Compound	Symmetry	System	Functional	Result
Se1 Sn3 Te2	P-3m1	-2.25% (0001) biaxial strain	r2SCAN	strain energy E_s 7.693 meV atom⁻¹; ⟨σ_∥⟩ (tension positive) -1.548 GPa
HfPt2SSe5	-	sheet, +1% uniaxial strain along a shortest lattice vector	PBE	strain energy E_s 0.765 meV atom⁻¹; uniaxial stress as force per unit width (positive for tension) 0.713 N/m
Br2 Cd1 Hg1 I2	P-4m2	under uniaxial strain of +1% in the [110] direction	PET-OMAD-S+D3(BJ) (machine-learned potential)	strain energy E_s 0.120 meV atom⁻¹; uniaxial tensile stress (negative in compression) 0.120 GPa
Cd1 Mg6 O8 Zn1	P4/mmm	uniaxially strained by +2% along [001], zero transverse strain	PBEsol	strain energy E_s 2.915 meV atom⁻¹; uniaxial tensile stress (negative in compression) 4.870 GPa